DFT results

compound & case & functional & remark & result \\
\hline
a-SiO₂ & reaction Si-O + HBr → Si-Br + H-O of one molecule with one Si-O bond, in the activated complex for reaction at Si in 4-fold O coordination, cleaving a typical 1.62 Å bond to O that links 2 Si at an angle of 128° & r2SCAN+rVV10 & a learned potential made the glass & net charge on the attacked Si by Bader partitioning 3.17 e; QTAIM charge of the leaving O atom -1.54 e; partial charge (Bader) on the molecule's Br -0.61 e; partial charge (Bader) on the transferred H 0.62 e \\
FSG dielectric (SiOF) with [F] = 7 at.% (Si₃₆F₈O₆₈) & reaction Si-O + HF → Si-F + H-O of one molecule with one Si-O bond, at one 1.62 Å bond picked for a low transition state, with the attacked Si bonded to 1 F and 3 O, and the leaving O to 2 Si at an angle of 122° to the bond, in the product & r2SCAN+rVV10 & the glass is a bond-switching model; the attacked bond doesn't fully break & net charge on the attacked Si by Bader partitioning 3.28 e; QTAIM charge of the leaving O atom -1.47 e; partial charge (Bader) on the molecule's F -0.85 e; partial charge (Bader) on the transferred H 0.67 e \\
amorphous SiBCN containing 8 atomic percent hydrogen (modeled as Si₂₈B₂₄N₅₄C₈H₁₀) & reaction Si-N + H2 → Si-H + H-N of one molecule with one Si-N bond, at one 1.74 Å bond picked as typical, with the attacked Si bonded to 4 N, and the leaving N to 1 B and 2 Si at angles of 116° and 121° to the bond, with the molecule beside it, before it reacts & r2SCAN+rVV10 & the glass is a bond-switching model; other bonds change too & net charge on the attacked Si by Bader partitioning 3.11 e; QTAIM charge of the leaving N atom -2.31 e; net Bader charge on the reacting molecule's attacking H -0.07 e; partial charge (Bader) on the transferred H 0.05 e \\
organosilicate glass (SiCOH) with 25% of the bridging O atoms replaced by CH₂ (Si₃₂C₁₆O₄₈H₃₂ supercell) & reaction Si-C + NH3 → Si-NH2 + H-C of one molecule with one Si-C bond, at one 1.86 Å bond picked for a low transition state, with the attacked Si bonded to 2 O and 2 C, and the leaving C to 2 H and 2 Si at angles of 105°, 106° and 126° to the bond, before the molecule comes & r2SCAN+rVV10 & the glass is a bond-switching model & net charge on the attacked Si by Bader partitioning 3.04 e; QTAIM charge of the leaving C atom -1.46 e \\
low-k organosilicate glass (SiCOH) with a 1:3 CH3:Si ratio (Si₃₀C₁₀O₅₅H₃₀ supercell) & reaction Si-CH3 + HCl → Si-Cl + CH4 of one molecule with one Si-CH3 bond, at one 1.84 Å bond picked for a low transition state, with the attacked Si bonded to 3 O and 1 C, and the leaving C to 3 H and 1 Si at angles of 111°, 111° and 111° to the bond, before the molecule comes & r2SCAN+rVV10 & the glass is a bond-switching model & net charge on the attacked Si by Bader partitioning 3.16 e; QTAIM charge of the leaving C atom -0.71 e \\
hydrogenated amorphous SiCN with 39 atomic percent hydrogen (simulated as Si₃₆N₂₂C₂₈H₅₄) & reaction Si-H + HCl → Si-Cl + H2 of one molecule with one Si-H bond, at one 1.5 Å bond picked for a low product, with the attacked Si bonded to 1 H, 1 N and 2 C, and the leaving H to 1 Si, with the molecule beside it, before it reacts & r2SCAN+rVV10 & the glass is a bond-switching model & net charge on the attacked Si by Bader partitioning 2.83 e; QTAIM charge of the leaving H atom -0.68 e; partial charge (Bader) on the molecule's Cl -0.32 e; partial charge (Bader) on the transferred H 0.31 e \\
amorphous MgSiO3 & reaction Si-O + H2O → Si-OH + H-O of one molecule with one Si-O bond, at one 1.71 Å bond picked for a low product, with the attacked Si bonded to 4 O, and the leaving O to 2 Si and 1 Mg at angles of 112° and 112° to the bond, before the molecule comes & r2SCAN+rVV10 & a learned potential made the glass & net charge on the attacked Si by Bader partitioning 3.22 e; QTAIM charge of the leaving O atom -1.67 e \\
hydrogenated amorphous silicon carbide (SiC:H) with 42% H (modelled as Si40C44H60) & reaction Si-H + HF → Si-F + H2 of one molecule with one Si-H bond, at one 1.5 Å bond picked for a low product, with the attacked Si bonded to 1 H and 3 C, and the leaving H to 1 Si, before the molecule comes & r2SCAN+rVV10 & the glass is a bond-switching model & net charge on the attacked Si by Bader partitioning 2.72 e; QTAIM charge of the leaving H atom -0.68 e \\
organosilicate glass (SiCOH) with one methyl group to each Si (modelled as Si22C22O33H66) & reaction Si-CH3 + HF → Si-F + CH4 of one molecule with one Si-CH3 bond, at one 1.84 Å bond picked as typical, with the attacked Si bonded to 3 O and 1 C, and the leaving C to 3 H and 1 Si at angles of 110°, 111° and 113° to the bond, at the transition state & r2SCAN+rVV10 & the glass is a bond-switching model & net charge on the attacked Si by Bader partitioning 3.20 e; QTAIM charge of the leaving C atom -0.70 e; partial charge (Bader) on the molecule's F -0.80 e; partial charge (Bader) on the transferred H 0.46 e \\
Si₄₄N₆₂H₂₆ model of a-SiN:H with 20% hydrogen content & reaction Si-H + HF → Si-F + H2 of one molecule with one Si-H bond, at one 1.47 Å bond picked as typical, with the attacked Si bonded to H at 1.47, N at 1.72, N at 1.75 and N at 1.85 Å, and the leaving H to 1 Si, before the molecule comes & r2SCAN+rVV10 & the glass is a bond-switching model & net charge on the attacked Si by Bader partitioning 2.96 e; QTAIM charge of the leaving H atom -0.66 e \\
OSG (SiCOH) with two methyl groups per three Si atoms (modeled as Si₂₇C₁₈O₄₅H₅₄) & reaction Si-CH3 + HBr → Si-Br + CH4 of one molecule with one Si-CH3 bond, at one 1.85 Å bond picked for a low product, with the attacked Si bonded to 3 O and 1 C, and the leaving C to 3 H and 1 Si at angles of 111°, 111° and 111° to the bond, with the molecule beside it, before it reacts & r2SCAN+rVV10 & the glass is a bond-switching model & net charge on the attacked Si by Bader partitioning 3.15 e; QTAIM charge of the leaving C atom -0.75 e; partial charge (Bader) on the molecule's Br -0.21 e; partial charge (Bader) on the transferred H 0.21 e \\
a-Si:H with C_H = 10 at.% (simulation cell: H₁₂Si₁₀₈) & reaction Si-H + H2 → Si-H + H2 of one molecule with one Si-H bond, at one 1.49 Å bond picked for a low transition state, with the attacked Si bonded to 2 H and 2 Si, and the leaving H to 1 Si, with the molecule beside it, before it reacts & r2SCAN+rVV10 & a learned potential made the glass & net charge on the attacked Si by Bader partitioning 1.41 e; QTAIM charge of the leaving H atom -0.65 e; net Bader charge on the reacting molecule's attacking H -0.02 e; partial charge (Bader) on the transferred H 0.00 e \\